DFT results

- hydroxylated ZrO2(-111) in the monoclinic phase, with 4.5 bridging OH/nm², MoCl5 adsorbed on a full inhibitor layer of trimethoxy(propyl)silane (bound by Si(nPr)(OMe)3 + H* → SiC5H13O2* + CH4O; 2.3 per nm²), 1.33 nm² slab cell, gas phase at 10 Pa: transition-state theory on optB88-vdW//r²SCAN+rVV10 (remark: not checked against measurements; with estimated vibrations) log10 θeq of the intact molecule at 400 °C, neglecting reactions -9.4